According to r2SCAN meta-GGA, sulvanite-type Cu3TaS4 in P-43m has an energy of formation of -0.73 eV per atom.
According to DFT-LDA, In₂Ga₃As₅ in R3m (remark: doubtful: it includes the strain energy of another functional's geometry) has an energy of formation of -0.26 eV per atom.
According to PBE+U, AgMnP₂O₇ in P2₁ has an energy of formation of -2.25 eV per atom.
According to rev-vdW-DF2, PbMgSSe in Amm2 has an energy of formation of -0.75 eV per atom.
According to DFT (PBE), Fe₉Cu₃C₅ in P6̄2m has an energy of formation of 0.25 eV per atom.
According to DFT (PBEsol), Lu₂YAlO₆ in I4/m has an energy of formation of -3.16 eV per atom.
According to r2SCAN meta-GGA, TiTaRu₂ in Pmma (remark: doubtful: it includes the strain energy of another functional's geometry) has an energy of formation of -0.60 eV per atom.
At the rev-vdW-DF2 level, ScBN₂ in R3m shows an energy of formation of -0.83 eV per atom.
At the PET-OMat-S (machine-learned potential) level, Ce₂NAs in P3m1 shows an energy of formation of -0.97 eV per atom.
At the SevenNet-0 (machine-learned potential) level, lanthanum lutetium oxide in Pnma shows an energy of formation of -3.61 eV per atom.
At the r2SCAN meta-GGA level, Mg₂CdCaO₄ in Cm shows an energy of formation of -2.44 eV per atom.
At the TPSS level, GeSn₄ in R3̄m (remark: doubtful: it includes the strain energy of another functional's geometry) shows an energy of formation of 0.03 eV per atom.
According to r2SCAN meta-GGA, In₂PSb in P3m1 (P3m1-ordered, unlike-pair fraction 38%) has an energy of formation of -0.24 eV per atom.
According to LAK, Ni₅Cu₃Sn₄ in P3m1 (remark: doubtful: it includes the strain energy of another functional's geometry) has an energy of formation of 0.13 eV per atom.
At the PBE+D3(BJ) level, Hg₃SeTe₂ in P3m1 shows an energy of formation of -0.10 eV per atom.
According to SevenNet-0 (machine-learned potential), Li₂AgSn₂ in I4₁/amd has an energy of formation of -0.34 eV per atom.
According to SevenNet-l3i5 (machine-learned potential), PbAl2ZrO6 in I-42m has an energy of formation of -2.53 eV per atom.
At the MACE-MPA-0 (machine-learned potential) level, VSnSe₄ in P3̄m1 (remark: doubtful: it includes the strain energy of another functional's geometry) shows an energy of formation of -0.42 eV per atom.
At the SevenNet-l3i5 (machine-learned potential) level, Ni₂MgSn in Fm3̄m shows an energy of formation of -0.29 eV per atom.
According to DFT (PBE), LiHTe in Pmc2₁ has an energy of formation of -0.41 eV per atom.
According to DFT (PBEsol), Al₅Co₂MnPtAu in Pm has an energy of formation of -0.54 eV per atom.
At the r2SCAN meta-GGA level, Pb₂SbNbO₆ in Amm2 (remark: doubtful: it includes the strain energy of another functional's geometry) shows an energy of formation of -1.77 eV per atom.
According to DFT (PBEsol), Ti₇IrSi₈ in Pm has an energy of formation of -0.77 eV per atom.
At the SevenNet-l3i5+D3(BJ) (machine-learned potential) level, BaHgAsF in P4/nmm shows an energy of formation of -1.78 eV per atom.
At the DFT (PBEsol) level, Ge₂SiN₄ in Pm shows an energy of formation of -0.42 eV per atom.
According to DFT (PBEsol), Na₂CoCrO₄ in P3̄m1 (remark: doubtful: it includes the strain energy of another functional's geometry) has an energy of formation of -1.78 eV per atom.
At the PBE+U level, K₆Mn₇O₁₄ in R3̄ shows an energy of formation of -1.91 eV per atom.
According to PET-OMat-S (machine-learned potential), HfTi₂Si₃ in Cmmm has an energy of formation of -0.48 eV per atom.
According to DFT (PBEsol), CdHgCu₄Si₂Se₈ in Pm has an energy of formation of -0.32 eV per atom.
According to DFT (PBEsol), LiCaSnNbO6 in F-43m has an energy of formation of -2.37 eV per atom.
At the PET-OMat-S (machine-learned potential) level, NiCuAl₂ in P6̄m2 shows an energy of formation of -0.31 eV per atom.
At the MACE-MPA-0 (machine-learned potential) level, NiMo₃ in P2/m shows an energy of formation of 0.12 eV per atom.